{"formula": "amorphous MoO3 with 4.1 OH per nm² (a model of molybdenum's native oxide), carrying the product of O-H* + Ru(acac)2(CO)2 → O-Ru(acac)(CO)2* + Hacac", "case": "reaction Ru(acac)(CO)2* + H2 → RuH(CO)2* + Hacac, cell footprint 1.46 nm²", "xc": "rev-vdW-DF2//r2SCAN+rVV10", "remark": "not checked against measurements; a lower path may exist; one patch of a glass that a learned potential made; the precursor's own reaction is doubtful", "reaction barrier from the adsorbed state [eV]": 1.90, "apparent activation energy relative to the separated reactants [eV]": 1.85}
{"formula": "clean (111) facet of Cu", "case": "reaction SiMe2Cl2 → SiMe2Cl* + Cl* (SiMe2Cl2 = dichlorodimethylsilane), cell footprint 0.88 nm²", "xc": "r2SCAN+rVV10", "remark": "this method missed its lab check on barriers", "reaction barrier from the adsorbed state [eV]": 0.89, "apparent activation energy relative to the separated reactants [eV]": 0.34}
{"formula": "hydroxylated monoclinic ZrO2(-111), with 4.5 bridging OH per nm², carrying the product of Ru(dmbd)(CO)3 → Ru(dmbd)(CO)2* + CO", "case": "reaction Ru(dmbd)(CO)2* + H2 → RuH(CO)2(dmbd·H)*, cell footprint 1.33 nm²", "xc": "HSE06-D3(BJ)//r2SCAN+rVV10", "remark": "not checked against measurements; an unconfirmed saddle", "reaction barrier from the adsorbed state [eV]": 1.36, "apparent activation energy relative to the separated reactants [eV]": 1.14}
{"formula": "TiN(111) capped with a complete NH layer in place of the next N layer", "case": "reaction N-H* + MoOCl4 → N-MoOCl3* + HCl, cell footprint 0.93 nm²", "xc": "RPBE//r2SCAN+rVV10", "remark": "r2SCAN+rVV10 missed its lab check on barriers; crowded by its periodic images; its electronic state is in doubt; the adsorbed molecule is an ion; the path was followed in a higher electronic state; the saddle may be that of another motion", "reaction barrier from the adsorbed state [eV]": 2.02}
{"formula": "clean (100) surface of TiC", "case": "reaction Ru(EtCp)2 → Ru(EtCp)* + EtCp* (Ru(EtCp)2 = bis(ethylcyclopentadienyl)ruthenium), cell footprint 1.21 nm²", "xc": "rev-vdW-DF2//r2SCAN+rVV10", "remark": "r2SCAN+rVV10 missed its lab check on barriers; a structure isn't fully relaxed; crowded by its periodic images", "reaction barrier from the adsorbed state [eV]": 2.09, "apparent activation energy relative to the separated reactants [eV]": 1.24}
{"formula": "amorphous WO3 with 4.1 OH per nm² (a model of tungsten's native oxide), carrying the product of O-H* + Ru(dmbd)(CO)3 → O-Ru(CO)3(dmbd·H)*", "case": "reaction Ru(CO)3(dmbd·H)* + H2 → RuH(CO)3* + dmbd·H2, 1.46 nm² cell", "xc": "rev-vdW-DF2//r2SCAN+rVV10", "remark": "not checked against measurements; a higher saddle may lie on the way; one patch of a glass that a learned potential made", "reaction barrier from the adsorbed state [eV]": 1.19, "apparent activation energy relative to the separated reactants [eV]": 1.07}
{"formula": "bare amorphous Al2O3", "case": "reaction Ru(dmbd)(CO)3 → Ru(dmbd)(CO)2* + CO (Ru(dmbd)(CO)3 = tricarbonyl(2,3-dimethylbutadiene)ruthenium), 1.11 nm² cell", "xc": "rev-vdW-DF2//r2SCAN+rVV10", "remark": "r2SCAN+rVV10 missed its lab check on barriers; one patch of a glass that a learned potential made", "reaction barrier from the adsorbed state [eV]": 1.11, "apparent activation energy relative to the separated reactants [eV]": 0.06}
{"formula": "a-HfO2 (F coverage: 6.7 nm⁻²)", "case": "reaction MoCl5 → MoCl4* + Cl*, cell footprint 1.19 nm²", "xc": "rev-vdW-DF2//r2SCAN+rVV10", "remark": "r2SCAN+rVV10 missed its lab check on barriers; a lower path may exist; one patch of a glass that a learned potential made; the slab has a lower form", "reaction barrier from the adsorbed state [eV]": 0.13, "apparent activation energy relative to the separated reactants [eV]": -1.22}
{"formula": "methylated amorphous SiO2 as a model for SiOCH, with 2.8 Si–CH3 nm⁻² and 1.4 OH nm⁻²", "case": "reaction O-H* + Mn(EtCp)2 → O-Mn(EtCp)* + EtCpH (Mn(EtCp)2 = bis(ethylcyclopentadienyl)manganese), cell footprint 1.45 nm²", "xc": "HSE06-D3(BJ)//r2SCAN+rVV10", "remark": "r2SCAN+rVV10 missed its lab check on barriers; includes a change of spin, on which the methods differ by about 1 eV; one patch of a glass that a learned potential made; the slab may have a lower form", "reaction barrier from the adsorbed state [eV]": -0.06}
{"formula": "clean (0001) facet of Ru", "case": "reaction Ni(dmap)2 → Ni(dmap)* + dmap* (Ni(dmap)2 = bis(1-dimethylamino-2-propoxo)nickel), cell footprint 1.57 nm²", "xc": "optB88-vdW//r2SCAN+rVV10", "remark": "r2SCAN+rVV10 missed its lab check on barriers; the adsorbed molecule has a nearly broken bond; the saddle may be that of another motion", "reaction barrier from the adsorbed state [eV]": -0.03}
{"formula": "bare Co(0001)", "case": "reaction [C4H9O3P]H* + MoCl5 → [C4H9O3P]MoCl4* + HCl at a full inhibitor layer of butylphosphonic acid (bound by BuPO3H2 → PC4H10O3* + ½ H2; 5.4 per nm²), 1.47 nm² cell", "xc": "rev-vdW-DF2//r2SCAN+rVV10", "remark": "not checked against measurements; from a constrained structure, not a true saddle; the adsorbed precursor is ionized, so this holds only at about one per cell", "reaction barrier from the adsorbed state [eV]": 5.27}
{"formula": "Si(100)-(2×1), with one H on each dimer atom, carrying the product of Ru(PhEt)(Et-chd) → Ru(PhEt)* + Et-chd", "case": "reaction RuH(PhEt)* + H2 → RuH2(PhEt·H)*, cell footprint 1.18 nm²", "xc": "ωB97M-V//r2SCAN+rVV10", "remark": "not checked against measurements; a lower path may exist; the precursor's own reaction is doubtful", "reaction barrier from the adsorbed state [eV]": 1.66, "apparent activation energy relative to the separated reactants [eV]": 1.53}
{"formula": "amorphous Si3N4 with 4.3 NH2 and 4.3 NH per nm², carrying the product of N-H* + Ru(EtCp)(NC4H4) → N-Ru(EtCp)* + pyrrole", "case": "reaction Ru(EtCp)* + H2 → RuH* + EtCpH, cell footprint 1.16 nm²", "xc": "r2SCAN+rVV10", "remark": "not checked against measurements; a lower path may exist; its edge-sharing tetrahedra may be unusually reactive; one patch of a glass that a learned potential made; the precursor's own reaction is doubtful; the saddle covers only part of the step; the slab has a lower form", "reaction barrier from the adsorbed state [eV]": 0.76, "apparent activation energy relative to the separated reactants [eV]": 0.67}
{"formula": "wurtzite CoO(0001) with 5.7 bridging OH per nm² (a model of cobalt's native oxide)", "case": "reaction C6H11O* + H* → C6H12O at a full inhibitor layer of 3-hexyne (bound by hexyne + H* → C6H11*; 2.8 per nm²), 1.40 nm² cell", "xc": "HSE06-D3(BJ)//r2SCAN+rVV10", "remark": "r2SCAN+rVV10 missed its lab check on layers' densities and losses; the saddle may be that of another motion", "kinetic barrier [eV]": 1.90}
{"formula": "W(110), with half a layer of O in threefold hollows (2×1)", "case": "reaction RuO4 → RuO3* + O*, 1.13 nm² cell", "xc": "RPBE//r2SCAN+rVV10", "remark": "r2SCAN+rVV10 missed its lab check on barriers; a bond of the adsorbed molecule is much longer than in the gas; a higher saddle may lie on the way; a lower path may exist; includes a rearrangement of the surface; other bonds change too", "reaction barrier from the adsorbed state [eV]": 0.22}
{"formula": "bare TaN(100), cubic phase, distorted", "case": "reaction Mo(PhEt)2 → C16H19Mo* + H* (by C-H scission, on the surface's metal atoms; Mo(PhEt)2 = bis(ethylbenzene)molybdenum), cell footprint 1.54 nm²", "xc": "optB88-vdW//r2SCAN+rVV10", "remark": "r2SCAN+rVV10 missed its lab check on barriers; a higher saddle may lie on the way; a structure isn't fully relaxed; its electronic state is in doubt; the adsorbed molecule has a nearly broken bond; the ideal slab's distortion is peculiar to this cell", "reaction barrier from the adsorbed state [eV]": 0.57}